Compound; Space group; Case; Method; Remark; Result
triclinic Ga₅NbSe₉; P1; middle pair; AM05; -; "total magnetic moment per cell 3.998 μB; largest local magnetic moment (spin contribution) 1.441 μB"
antifluorite Li₂O; -; Sn substituting for Li (Sn_Li), 1 in 16; BEEF-vdW; -; "total magnetic moment per cell 1 μB; largest local magnetic moment (spin contribution) 0.312 μB"
Si2CN4; Pc; Te substituting for N (3-fold site), 1 in 16; MS-PBEl; -; "total magnetic moment per cell 1 μB; largest local magnetic moment (spin contribution) 0.241 μB"
monoclinic PdMnO₄; P2₁/c; Ag substituting for Pd (Ag_Pd), 1 in 6; DFT (r2SCAN); -; "total magnetic moment per cell 1 μB; largest local magnetic moment (spin contribution) 2.540 μB"
HgMnF6; R-3; neutral H interstitial, 32-atom cell; DFT (PBEsol); -; "total magnetic moment per cell 13 μB; largest local magnetic moment (spin contribution) 3.247 μB"
thortveitite-type Sc2Ge2O7; C2/m; Cu substituting for Ge, 25% Cu; DFT (LDA); -; "total magnetic moment per cell 3 μB; largest local magnetic moment (spin contribution) 0.905 μB"
triclinic AgNaCl₆; P1̄; neutral interstitial Li atom (Liᵢ), 32-atom cell; BEEF-vdW; -; "total magnetic moment per cell 0.998 μB; largest local magnetic moment (spin contribution) 0.206 μB"
monoclinic W₂GaCuO₈; C2/c; Zn substituting for Ga (Zn_Ga), 1 in 4; DFT (PBEsol); -; "total magnetic moment per cell 1 μB; largest local magnetic moment (spin contribution) 0.221 μB"
orthorhombic Zn₃CdS₃Se; Pma2; neutral vacant Zn site (Va_Zn) (next to 3 S and 1 Se), 32-atom cell; DFT (PBEsol); doubtful: the moment doesn't fit the electron count, so bands are partly filled on this k-mesh; "total magnetic moment per cell 0.873 μB; largest local magnetic moment (spin contribution) 0.138 μB"
Fe3Ge; Pm-3m; Ru substituting for Fe, 1 in 24; DFT (r2SCAN); doubtful; total magnetic moment per cell 61.09 μB
orthorhombic AlInPSb; Pmm2; neutral P on the In site (P_In) (site 2 of 3), 24-atom cell; DFT (r2SCAN); -; "total magnetic moment per cell 0.000 μB; largest local magnetic moment (spin contribution) 0.000 μB"
tetragonal MoOCl₄; I4; Nb substituting for Mo (Nb_Mo), 1 in 4; vdW-DF-cx; -; "total magnetic moment per cell 0.970 μB; largest local magnetic moment (spin contribution) 0.131 μB"